First-principles data

Formula & Case & Theory & Remark & Gibbs energy of the product complex relative to the separated reactants (25 °C) [kJ/mol] \\
\hline
SiH(GeH3)2–OH + H3O⁺(aq) (Si–O acid hydrolysis, SiGe cluster model) & plus 3 explicit H2O, etchant conc. 1 M, proceeding associatively & PBE0-D3(BJ)/SMD//B3LYP-D4 & this method missed its lab check; a structure keeps a stray imaginary mode; probably too high, as the hydronium must stay beside the bond & 21.2 \\